We ran hybrid DFT (HSE06) on a slab cut parallel to the (110) plane of Hf₅In₃ (about 11 Å thick ({100} on the underlying cubic axes), with Mg for the outermost In) and found that its calculated band gap is 0.00 eV.

We ran DFT (PBEsol) on CoFe₃N₄ in P4̄3m and found that its calculated band gap is 0.00 eV.